First-principles data

r2SCAN meta-GGA predicts that solute Co atoms in ruthenium monosilicide (RuSi) (Pm3̄m) (rich limits from the elemental reference phases or the onset of spontaneous vacancy formation, neglecting secondary compound phases) (remark: this method missed its lab check; a structure wasn't relaxed in its final electronic state; may not be converged with the cell's size; this route is in doubt) has an equilibrium activation energy of diffusion by Si vacancies, from its most stable site (Ru-rich) of 3.54 eV and an equilibrium activation energy of diffusion by Si vacancies, from its most stable site (Si-rich) of 4.35 eV.
PBEsol on r2SCAN geometries predicts that solute Sb atoms in tantalum disilicide (TaSi₂) (P6₂22) (rich limits from the elemental reference phases or the onset of spontaneous vacancy formation, neglecting secondary compound phases) (remark: the same calculation in r2SCAN missed its lab check) has an equilibrium activation energy of diffusion by Si vacancies, from its most stable site (Ta-rich) of 2.00 eV and an equilibrium activation energy of diffusion by Si vacancies, from its most stable site (Si-rich) of 2.87 eV.
optB86b-vdW on r2SCAN geometries gives solute Ga atoms in rhodium silicide (RhSi) (Pnma) (rich limits from the elemental reference phases or the onset of spontaneous vacancy formation, neglecting secondary compound phases) (remark: the same calculation in r2SCAN missed its lab check) an equilibrium activation energy of diffusion by Si vacancies, from its most stable site (Rh-rich) of 2.29 eV and an equilibrium activation energy of diffusion by Si vacancies, from its most stable site (Si-rich) of 3.86 eV.
PBEsol on r2SCAN geometries predicts that dissolved Cd in NbSi2 (P6222) (rich limits set by the pure elements or spontaneous vacancies, ignoring other compounds) (remark: the same calculation in r2SCAN missed its lab check) has an equilibrium activation energy of diffusion by Si vacancies, from its most stable site (Nb-rich) of 2.52 eV and an equilibrium activation energy of diffusion by Si vacancies, from its most stable site (Si-rich) of 3.51 eV.
r2SCAN meta-GGA predicts that solute K atoms in titanium disilicide (TiSi₂) (Fddd) (rich limits from the elemental reference phases or the onset of spontaneous vacancy formation, neglecting secondary compound phases) (remark: this method missed its lab check) has an equilibrium activation energy of diffusion by Si vacancies, from its most stable site (Ti-rich) of 1.89 eV and an equilibrium activation energy of diffusion by Si vacancies, from its most stable site (Si-rich) of 2.68 eV.
PBEsol on r2SCAN geometries gives solute Cd atoms in tungsten disilicide (WSi₂) (I4/mmm) (rich limits from the elemental reference phases or the onset of spontaneous vacancy formation, neglecting secondary compound phases) (remark: the same calculation in r2SCAN missed its lab check; may not be converged with the cell's size; this route is in doubt) an equilibrium activation energy of diffusion by Si vacancies, from its most stable site (W-rich) of 2.47 eV and an equilibrium activation energy of diffusion by Si vacancies, from its most stable site (Si-rich) of 3.14 eV.